In experiments on BeAl2O4 (Pnma), the band gap is 9.0 eV (approximate value). When chrysoberyl (beryllium aluminate) is calculated with r²SCANh, the calculated E_g is 8.4 eV. When the Nb4NiGe(111) surface (P4/mcc, no. 124) (no spin) is calculated with r2SCAN meta-GGA, the surface energy per unit area is 2.3 J m⁻². When Ca3BN3 (P4/mmm, no. 123) is calculated with DD-RSH-CAM, the calculated E_g is 1.8 eV. When Y3IrO (Cmcm) is calculated with Ziman's formula (on r²SCAN's electron-phonon coupling, with PBEsol's spin-orbit correction), the r2SCAN phonon-limited temperature coefficient of resistivity α at 300 K with any correction for spin-orbit coupling is 0.354 % per K. When Sr3As4 (Fdd2, no. 43) is calculated with HSE06 hybrid DFT, the calculated E_g is 1.2 eV. We ran HSE06 hybrid DFT on alpha-Sr3(PO4)2 (R-3m) (temperature: 300) and found that its BTE-calculated κ_latt in the direction of easiest heat flow at 300 K (DFT-HSE06) is 1.72 W/(m·K), its directionally averaged lattice thermal conductivity κ_L of the isotopically pure crystal at 300 K from the HSE06 phonon BTE is 1.50 W/(m·K), its fraction of the scattering of heat-carrying phonons arising from four-phonon (4ph) processes in an HSE06 Boltzmann transport calculation at 300 K is 28.4 %, its phonon mean free path at 50% cumulative lattice thermal conductivity at 300 K (BTE, HSE06) is 3.4 nm, its κ_L along a at 300 K (HSE06, BTE) is 1.39 W/(m·K) and its BTE-calculated LTC along the b axis at 300 K using HSE06 is 1.39 W/(m·K). We ran a fit to the RPA's screening (on r²SCAN's bands) on praseodymium gallate (PrGaO3) (Pnma, no. 62) and found that its screening parameter μ is 1.44 Å⁻¹. When BiTiNbO6 (P1, no. 1) is calculated with G0W0 with spin-orbit coupling, the calculated E_g is 3.9 eV. When TiO2-II (Pbcn) is calculated with PBEsol, with the gap widened to HSE06's, the electronic part of the relative permittivity after widening the bandgap to that of HSE06 is 6.0 and the static dielectric constant with the band gap corrected to the HSE06 value is 68.2. When CoGa2S4 (I-4) is calculated with Boltzmann equation in the hybrid HSE06 (remark: without scattering by spins), the lattice thermal conductivity anisotropy ratio κ_max/κ_min at 300 K (BTE, HSE06) is 1.36, the phonon thermal conductivity κ_ph in the direction where it is lowest, from the Boltzmann equation with HSE06 at 300 K is 15.65 W/(m·K), the average κ_L at 300 K (HSE06, BTE) is 17.51 W/(m·K) and the κ_l,avg (HSE06, T = 300 K, grain size 50 nm) is 5.1 W/(m·K). When Nd4Zn3Ga (R-3m) is calculated with r2SCAN meta-GGA, the shear modulus G is 27 GPa and the tensile modulus is 70 GPa. When NaPr3Ge4O13 (P-1) is calculated with DD-r²SCANH (remark: 4f levels left out), the energy by which the lowest direct gap exceeds the band gap with the DD-r2SCANH functional is 0.00 eV.